Crystal & Symmetry & System & Theory & Remark & Result \\
\hline
aniline adsorbed on fluorinated anatase TiO2(101), with 5.2 terminal F and 5.2 bridging F per nm² & - & coverage 0.86 per nm², intact & rev-vdW-DF2//r2SCAN+rVV10 & not checked against measurements; the gap nearly closes, so it's sensitive to the cell and method & adsorption energy, defined as E(adsorbate/surface) − E(surface) − E(free adsorbate) -0.92 eV \\
freestanding HfO$_2$ membrane with (010) faces and 2 cation layers, derived from the polar oIII polymorph (Pca2_1) & - & polar axis c, bare & one-shot HSE06 on r2SCAN+rVV10 orbitals and geometries & not checked against measurements; the k-mesh can miss a band edge & average bulk-based EA of the two surfaces 2.00 eV \\
GaAs & F-43m & recoiling As atom, bonded to 4 Ga, 144-atom cell at 0 K, kicked along [0.32 -0.48 1], 26° from pointing at a bonded neighbour, on a line that passes 1.1 Å from the Ga atom 2.2 Å ahead & r2SCAN molecular dynamics & not checked against measurements & minimum recoil energy to leave any persistent lattice defect 16.4 eV; E$_d$ (Frenkel defect, not necessarily of the primary knock-on atom) 16.4 eV \\
bare C54-TiSi2(001) & - & surface Ti atom (bonded to H and 8 Si, and to C and In of the adsorbate; level with the adsorbate-free surface's top heavy atom) beside reacted InMe3 (split into C2H6In (on Si and Ti) and CH3 (on Si)), coverage 0.64 per nm² & RPBE ΔSCF on r2SCAN+rVV10 geometries & its lab check passed, but had no case like this; the thin slab distorts; the surface is metastable, as it has a lower form; its calibration, in a metal, may not carry over; other products may be lower & Ti 2p3/2 core-level binding energy (CLBE, Fermi-level reference, aligned to one measured peak) 454.02 eV \\
orthorhombic LuNiC$_2$ & Amm2, orthorhombic & r2SCAN structure, axes a < b < c & r2SCAN & the lattice has imaginary phonons at 295 K in one or more functionals & (ρ₀λ)_a, constant mean free path 9.92 ×10⁻¹⁶ Ω m²; ρ₀λ product along b (constant mean free path approximation) 37.0 ×10⁻¹⁶ Ω m²; ρ₀λ product along c (constant mean free path approximation) 67.8 ×10⁻¹⁶ Ω m²; ρλ product (constant mean free path, from the direction-averaged conductivity) 21.0 ×10⁻¹⁶ Ω m² \\
hydrolytic Si–F bond cleavage by aqueous acid (H$_3$O⁺) in the Si(SiH$_3$)$_3$–F cluster model of halogen-etched Si & - & 1 further explicit water, etchant at 1 mol/L, direct path with no adduct & r2SCAN-D4/SMD//B3LYP-D4 & this method missed its lab check; rough, as its top isn't a saddle; with so few waters the separated reactants lie too high, so the etchant seems too reactive & activation free energy at 25 °C (largest rise from the reactants or any earlier minimum) 114.4 kJ/mol; log10(k$_{Eyring}$/s⁻¹) per bond at 25 °C with 1 mol/L etchant -7.2 \\
amorphous InGaZnO4 of low density (4.75 g/cm³) & - & O atom (bonded to 3 In and 1 Zn at 2.08 to 2.27 Å), defect-free, quenched sample 3 & r2SCAN & such values missed their lab check; a learned potential made the glass & nuclear quadrupole coupling constant C_Q of ¹⁷O 1.86 MHz; quadrupolar asymmetry parameter η$_Q$ 0.74 \\
pristine W(110) & - & bis(cyclopentadienyl)cobalt adsorbed, 1.13 nm² cell & rev-vdW-DF2//r2SCAN+rVV10 & this method missed its lab check on desorption; the adsorbed molecule has a nearly broken bond & adsorption energy of the intact molecule, negative when bound -3.89 eV \\
on Rh(111), the step Rh(cyclo-CCHCHCHCH)(CO)$_2$(a) → Rh(CO)$_2$(a) + cyclo-CCHCHCHCH(a) & - & - & r2SCAN+rVV10//rev-vdW-DF2 & this method puts whole depositions too far uphill; a ligand is bound by another atom than usual; the slab's lower magnetic state isn't used & ΔE$_{rxn}$ (species adsorbed separately) 0.74 eV \\
pristine Cu(111) & - & bis(ethylcyclopentadienyl)ruthenium adsorbed on a full inhibitor layer of aniline (bound by aniline → C6H6N* + ½ H2; 5.4 per nm²), 1.48 nm² cell & transition-state theory on optB88-vdW//r2SCAN+rVV10 & not checked against measurements; with estimated vibrations & log10 of the rate coefficient for molecular desorption in s⁻¹ at 150 °C 12.1 \\
F/GaN(0001) at θ = 0.75 F per surface Ga & - & surface Ga atom (bonded to F and 3 N; 1.7 Å below the surface's top heavy atom; one of 3 alike) & r2SCAN+rVV10 & the slab has an unscreened polarization field & Ga–F bond length 1.77 Å; Ga-N bond length (min) 1.95 Å; longest Ga–N bond length 1.97 Å \\
a rearranged form of amorphous Al2O3 with OH, after replacing 0.9 OH per nm² by Br & - & 1.11 nm² cell & r2SCAN+rVV10 & from a provisional projection; one patch of a glass that a learned potential made & ⟨ICOHP⟩ of intact Al–O back bonds, before modification, surface Al sites taking up 1 added Br -5.72 eV; mean ICOHP of the intact Al–O back bonds after modification, for surface Al bonded to 1 added Br -5.79 eV \\
hexagonal La$_3$ZrSb$_5$ & P6$_3$/mcm, hexagonal & r2SCAN structure & PBEsol + Boltzmann transport with a constant mean free path & the same calculation in r2SCAN missed its lab check; without dispersion, so weakly bound layers or chains may lie too far apart; may not be converged; so anisotropic that a polycrystal's value can lie far from the mean & ordinary Hall effect (OHE) coefficient in a weak a-axis magnetic field at 295 K (negative for electrons) 11.7 ×10⁻¹⁰ m³/C; normal Hall coefficient at 295 K in a weak magnetic field parallel to c (negative for n-type conduction) -9.15 ×10⁻¹⁰ m³/C; ordinary ⟨R$_H$⟩ (295 K, B → 0, orientation average) 4.76 ×10⁻¹⁰ m³/C \\
β-gallium sesquioxide & - & interstitial C atom, net spin 1 μB at charge -1 and 0 μB at charge -2 & HISS & - & mass-weighted lattice relaxation ΔQ between the -1 and -2 charge states 2.14 amu^½ Å; maximum displacement of any atom between the q = -1 and q = -2 geometries 0.14 Å \\
HfO$_2$ (amorphous) contacted on both sides by Ti$_3$AlC(001) & - & O atom (bonded to 1 Al at 1.84 Å, 1 Hf at 1.95 Å and 1 Ti at 2.07 Å; 1.3 Å outside the electrode's outer plane) in a stack & PBEsol ΔSCF on r2SCAN geometries & atoms' shifts narrowly missed their lab check; one small model of the interface; the stack's own moments are left out; the oxide's binding energies are probably too high & O 1s core-electron binding energy (CEBE) from the Fermi level, with one-line calibration to experiment 530.92 eV \\
H2 adsorbed on Ru/Si-terminated CsCl-type RuSi(110) & - & - & detailed balance with unit sticking on optB88-vdW//rev-vdW-DF2 & the same calculation in rev-vdW-DF2 missed its lab check on binding energies & common logarithm of the desorption rate coefficient k$_{des}$ in s⁻¹ at 200 °C 12.5; common logarithm of the desorption rate coefficient k$_{des}$ in s⁻¹ at 300 °C 12.8; common logarithm of the desorption rate coefficient k$_{des}$ in s⁻¹ at 400 °C 13.1 \\
low quartz (silicon(IV) oxide) & - & complex formed by S replacing O and S replacing O, charge 0 & r2SCAN & - & QTAIM charge of a single Si atom 2.1 Å away from the defect centre 3.11 e; QTAIM charge of a single Si atom 2.3 Å away from the defect centre 3.11 e; mean Bader charge on 2 O atoms at 2.5 Å from the defect centre -1.62 e; QTAIM charge of a single Si atom 2.6 Å away from the defect centre 3.12 e; QTAIM charge of a single O atom 2.6 Å away from the defect centre -1.62 e; QTAIM charge of a single O atom 3.2 Å away from the defect centre -1.61 e \\
gaseous Ru(Me-amd) & - & name: (N,N'-dimethylacetamidinato)ruthenium & ωB97M-V//ωB97X-D3(BJ) & a ground state's spin is unsure & energy of the relaxed anion relative to the anion at the neutral geometry -0.11 eV \\
MoCl$_4$/AlH$_3$(N(CH$_3$)$_3$) thermal ALD process for Mo on Mo(110) & - & doses: 10 Pa for 2 s then 100 Pa for 10 s, with 5 s purges & a mean-field microkinetic model on r2SCAN+rVV10//rev-vdW-DF2 (worse than guessing on published processes) & this model missed its lab check; saturation is unsure, as dense layers rebuild the surface; growth, with solid Mo2C favoured; the co-reactant alone keeps depositing its own metal & net per-cycle Mo growth at 100 °C 2.9 atoms/nm² \\
hexagonal elemental ruthenium(10-10) surface & P6$_3$/mmc, hexagonal & 16.4 Å slab, relaxed in the 1×1 cell, cut between atomic planes 1.56 Å apart, for the Ru atom 2.22 Å below the outermost atom & r2SCAN & r2SCAN probably overstates the clean faces' magnetism & vertical shift from the bulk lattice site (positive towards the vacuum) 0.02 Å; displacement parallel to the surface from the ideal bulk site 0.00 Å; Bader effective charge Q 0.06 e; nearest-neighbor Ru-Ru distance 2.601 Å; local magnetic moment 0.03 Bohr magnetons \\
F-doped monolayer MoS$_2$, F substituting for S at 11.5 nm⁻² & - & 1.40 nm² cell & RPBE//r2SCAN+rVV10 & - & vacuum level shift relative to the unmodified surface, referenced to the electrostatic potential deep in the slab -0.49 eV \\
a-InGaZnO (In:Ga:Zn = 1:1:4) & - & O atom (bonded to 2 In, 1 Ga and 1 Zn; to 1 In, 2 Ga and 1 Zn without the defect; 1.42 Å from the defect) at an O vacancy (charge +2; the missing O was bonded to 2 In, 1 Ga and 1 Zn; nearest metals In at 1.9 Å, Zn at 2.0 Å, Ga at 2.4 Å, In at 2.6 Å and Zn at 3.2 Å) & r2SCAN & not checked against measurements; a learned potential made the glass; without the cell's charged background, about 0.2 eV higher per unit of positive charge; with the core hole its sign may differ & initial-state O 1s binding energy relative to the average for oxygen in the defect-free film 0.30 eV; initial-state contribution to the O 1s binding energy shift, referenced to the same atom with no defect present 0.04 eV \\
amorphous Si$_3$N$_4$ film surface with NH$_2$ and NH site densities of 4.3 and 4.3 nm⁻², respectively & - & reaction [C2H3O2]* + Mo(CO)6 → [C2H3O2]Mo(CO)5* + CO at a full inhibitor layer of acetic acid (bound by AcOH + NH2* → C2H3O2* + NH3; 4.3 per nm²), less one molecule per cell,, 1.16 nm² cell, gas at 10 Pa & transition-state theory on optB88-vdW//r2SCAN+rVV10 & not checked against measurements; its edge-sharing tetrahedra may be unusually reactive; one patch of a glass that a learned potential made; the slab has a lower form; with estimated vibrations & lg(r$_{net}$ / s⁻¹) per site, competing pathways excluded, T = 150 °C -5.3; lg(r$_{net}$ / s⁻¹) per site, competing pathways excluded, T = 250 °C -4.3; lg(r$_{net}$ / s⁻¹) per site, competing pathways excluded, T = 350 °C -3.5 \\
the reaction CoH(PF3)3* → Co(PF3)3* + H* on Si-terminated CoSi2(111) & - & - & RPBE//rev-vdW-DF2 & this method puts whole depositions too far uphill & ΔE$_{rxn}$ (species adsorbed separately) -0.19 eV \\